Simulation summary

With scalar-relativistic CCSD(T), we obtain for a neutral Mg atom interacting with a neutral Cr atom in vacuum (lowest potential curve found, separated-atom asymptote set to zero) (remark: not checked against measurements) a potential energy of interaction with the atoms 1 Å apart of 64.43 eV, a potential energy of interaction with the atoms 1.1 Å apart of 42.14 eV, a potential energy of interaction with the atoms 1.2 Å apart of 27.92 eV, a potential energy of interaction with the atoms 1.3 Å apart of 19.20 eV, a potential energy of interaction with the atoms 1.4 Å apart of 13.36 eV and a potential energy of interaction with the atoms 1.5 Å apart of 9.477 eV. With PBE0-D3(BJ), we obtain for the gas-phase reaction Zr(OtBu)4 + H2O → Zr(OH)(OtBu)3 + tBuOH (remark: not checked against measurements) a ΔH(298 K) of reaction of 17.2 kJ mol⁻¹ and a reaction entropy at a temperature of 298 K and a pressure of 1 bar of 26 J/(mol K). With r2SCAN, we obtain for an O atom (bonded to 4 In; 2.22 Å from the defect) at an O vacancy (charge 0; the missing O was bonded to 4 In; nearest metals In at 1.7 Å, In at 1.9 Å, In at 2.4 Å, In at 2.7 Å and In at 3.5 Å) in amorphous phase of In-Ga-Zn-O with 4:1:1 cation stoichiometry (remark: not checked against measurements; a learned potential made the glass; with the core hole its sign may differ) an O 1s BE shift (initial state only) vs. mean O BE of the defect-free film of 0.47 eV and an initial-state O 1s core-level binding energy shift relative to the same atom in the defect-free structure of 0.60 eV. Calculations on an O atom (neighbours Ga at 1.86 Å (which has 4 O), Ga at 1.93 Å (4 O), Zn at 2.11 Å (4 O); 2.71 Å from the defect) at an O vacancy (charge +1; the missing O was bonded to 3 Ga; nearest metals Ga at 1.9 Å, Ga at 2.1 Å, Ga at 2.2 Å, Zn at 2.9 Å and Ga at 3.0 Å) in amorphous Ga-Zn oxide (Ga:Zn = 5:1) with LAK on r2SCAN geometries (remark: not checked against measurements; a learned potential made the glass; it may ionize in a larger cell; this form is never the stable one in HSE06) yield a contact hyperfine parameter for O-17 of -139 MHz, a principal value of A(¹⁷O) with the smallest magnitude of -130 MHz, an oxygen-17 principal hyperfine parameter A of intermediate magnitude of -130 MHz and a principal ¹⁷O hyperfine coupling constant of largest magnitude of -156 MHz. With HSE06 ΔSCF on r2SCAN+rVV10 geometries, we obtain for an N atom (in F2N; bonded to 2 F, and to C of the surface) of reacted NF3 (split into CH3F2N (with CH3 from the slab, with no bond to the surface) and F (on Si)) on CH3-capped (101) facet of SiO2 in the α-cristobalite phase with 4.9 Si–CH3 bonds per nm² (areal coverage of 0.61 per square nanometer) (remark: not checked against measurements; other products may be lower; less sure, as electrons probably drifted into a level that the hole pulls down) a ΔBE(N 1s) vs. gas-phase NF3 (reference N bonded to 3 F) of -5.03 eV. With optB88-vdW//r2SCAN+rVV10, we obtain for the reaction Mo(CO)6 → Mo(CO)5* + CO on (0001) face of 4H-SiC with a single OH on every outermost silicon (simulation cell cross-section 0.98 nm²) (remark: not checked against measurements; on the hexagonally stacked one of this polytype's two terraces) an energy change of reaction from isolated reactants to adsorbed products of 0.38 eV, a reaction energy between isolated reactants and isolated products of 0.60 eV and an energy cost of desorbing the volatile by-product of 0.21 eV. With PBE0-D3(BJ)/SMD//B3LYP-D4, we obtain for the aqueous cleavage of the Si-Si bond of SiH(GeH3)(SiH3)-SiH3 (a cluster model of SiGe) by water (3 further explicit waters, in pure water, direct path with no adduct) (remark: this method missed its lab check) a Δ‡G at 25 °C (greatest increase from the reactants or any preceding local minimum) of 141.7 kJ mol⁻¹ and a common logarithm of the transition-state theory (TST) rate per bond per second in pure water at 25 °C of -12.0. Calculations on the aqueous equilibrium [Ru(H2O)6]³⁺ + P2O7⁴⁻ ⇌ [Ru(P2O7)(H2O)4]⁻ + 2 H2O (ligand, in any protonation state: pyrophosphate) with r2SCAN-D4/SMD//B3LYP-D4 with 12 explicit outer waters (remark: the same calculation in ωB97M-V/SMD missed its lab check; the method's mean absolute error on like measurements is 1.9 log units) yield a log10 of the association constant at 25 °C of 18.7. With transition-state theory on r2SCAN+rVV10, we obtain for the reaction Si-O + H2O → Si-OH + H-O of one molecule with one Si-O bond in amorphous Hf2Si2O5N2 (at one 1.62 Å bond picked for a low transition state and for a low product, with the attacked Si bonded to 3 O and 1 N, and the leaving O to 2 Si at an angle of 132° to the bond) (remark: not checked against measurements; a learned potential made the glass; other bonds change too; may be several orders of magnitude too high; the search is unsure in glasses with a metal; rough, as the saddle's unstable mode wasn't resolved; includes a lasting rearrangement of the glass; no tunnelling or back reaction) a log₁₀ k_eff (effective rate per bond in s⁻¹, equilibrium with 1 bar gas, 25 °C) of -15.4. Calculations on an O atom (bonded to 2 In and 1 Ga; to 2 In and 2 Ga without the defect; 2.42 Å from the defect) at an O vacancy (charge +2; the missing O was bonded to 1 In and 2 Ga; nearest metals In at 2.2 Å, Ga at 2.2 Å, Ga at 2.3 Å, In at 3.4 Å and Zn at 3.4 Å) in amorphous phase of In-Ga-Zn-O with 2:3:1 cation stoichiometry with HSE06 on r2SCAN geometries (remark: such values missed their lab check; a learned potential made the glass) yield a ¹⁷O NMR quadrupolar coupling parameter C_Q of 4.63 MHz. Calculations on a nitrogen interstitial adjacent to a nitrogen interstitial in wurtzite gallium nitride (No. 186) (charge 0, atom: Ga with 5 N at 1.98 to 2.04 Å, 2.0 Å from the defect) with r2SCAN ΔSCF (remark: such values missed their lab check, which had only other elements) yield a Ga 2p BE shift vs. pristine crystal of -0.27 eV, an initial-state contribution to the Ga 2p core-level shift relative to the perfect crystal of -0.29 eV and a screening contribution to the Ga 2p binding-energy shift with respect to the pristine crystal of 0.02 eV. Calculations on lanthanum replacing silicon in ordered Ge0.25Si0.75 (No. 115) (ordered alloy, Wyckoff 2g, site coordination 2 Si + 2 Ge, d_avg = 2.38 Å) with r2SCAN with HSE06 band edges (remark: less sure for a partly filled d or f shell; a charge may not be stable; this method missed its lab check) yield a (+/0) charge transition level above the VBM of 0.38 eV, a (+/0) charge transition level below the CBM of 0.55 eV, a (0/-) charge transition level above the VBM of 0.60 eV and a (0/-) charge transition level below the CBM of 0.33 eV. With ωB97M-V/SMD//B3LYP-D4, we obtain for the third transition state in the aqueous cleavage of the Sc-O bond of Sc(OH)F(H2O)-OSc(OH)2(H2O) (a cluster model of Sc2O3) by H3PO4 (3 further explicit waters, etchant at 1 mol/L, a path on which the metal first binds the new group; at this point: Sc-O breaks) a Sc-O WBO (bond to leaving group) of 0.06, a central Sc atomic charge (IAO) of 1.43 e and an intrinsic atomic orbital (IAO) charge of the departing oxygen of -0.70 e. With HISS, we obtain for N on O's site next to interstitial H in monoclinic HfO2 (P21/c) (on the O site with 4 Hf neighbours at a mean 2.20 Å, net spin 1 μB at charge -1 and 0 μB at charge -2, in a metastable form at charge -1) (remark: one charge is never the lowest (negative U); the pair isn't bound at some charges; this method missed its lab check) a (-/2-) charge transition level above the VBM of 3.44 eV and a (-/2-) charge transition level below the CBM of 3.14 eV. With ωB97X-D3(BJ), we obtain for gaseous BMe2(NEt2) (name: (diethylamino)dimethylborane) a r(B-C) (center to ligand) of 1.591 angstrom, a d(B–N) of 1.407 angstrom, a C-B-C bond angle of 118 deg and a θ(C–B–N) of 121 deg. With r2SCAN, we obtain for an O atom (bonded to 2 In and 1 Ga; 2.73 Å from the defect) at an O vacancy (charge 0; the missing O was bonded to 2 In and 1 Ga; nearest metals In at 1.6 Å, In at 1.8 Å, Ga at 2.2 Å, Ga at 3.6 Å and Ga at 3.7 Å) in a-In-Ga-O (cation ratio In:Ga = 1:1) (remark: not checked against measurements; a learned potential made the glass; with the core hole its sign may differ) an O 1s BE shift (initial state only) vs. mean O BE of the defect-free film of 0.31 eV and an initial-state O 1s core-level binding energy shift relative to the same atom in the defect-free structure of 0.41 eV.